First-principles data

Task: estimate the r2SCAN+rVV10//rev-vdW-DF2 result for the reaction Ir(MeCp)(cod)* → Ir(cyclo[C(CH2)CHCHCHCH])(cod)* + H* on Ir(211) precovered with 7.7 CO per nm² (1.82 nm² cell, cod: 1,5-cyclooctadiene) (remark: the same calculation in rev-vdW-DF2 missed its lab check on clean surfaces' barriers).
Answer: activation energy (E_a) relative to the adsorbed reactant state 0.56 eV

Task: estimate the r2SCAN+rVV10//rev-vdW-DF2 result for the reaction Rh(acac)3* → Rh(acac)2* + acac* on Rh(111) predosed with 5.7 CO per nm² (1.57 nm² cell, acac: acetylacetonate) (remark: the same calculation in rev-vdW-DF2 missed its lab check on clean surfaces' barriers; the saddle has no imaginary mode on a rigid slab; DFT didn't follow the whole path; the slab's lower magnetic state isn't used).
Answer: activation energy (E_a) relative to the adsorbed reactant state 1.48 eV

Q: What does optB88-vdW//rev-vdW-DF2 give for the splitting of an adsorbed H2 molecule into 2 H adatoms on H-precovered Ru(10-15), initial H coverage 14.8 nm⁻² (slab area 1.35 × 10⁻¹⁴ cm² per cell) (remark: the same calculation in rev-vdW-DF2 missed its lab check on clean surfaces' barriers; an adsorbed state may be short-lived; it may split as it lands; the layer has a lower arrangement that the search missed)?
A: The activation energy (E_a) relative to the adsorbed reactant state is 0.08 eV.